Calculated properties

| Crystal | Space group | System | Method | Remark | Surface energy [J/m2] |
|---|---|---|---|---|---|
| GaIn2PAs2(11-20) slab | No. 156 | 4.2 Å film | PBE | - | 0.34 |
| Ag2Li(001) slab | No. 10 | 6.9 Å film | MACE-MPA-0 (machine-learned potential) | - | 0.71 |
| WHfC(11-20) slab | No. 156 | 6.2 Å film | SevenNet-l3i5 (machine-learned potential) | - | 2.82 |
| Ta2O5(010) slab | No. 59 | 6.5 Å film | rev-vdW-DF2 | doubtful: it includes the strain energy of another functional's geometry | 0.86 |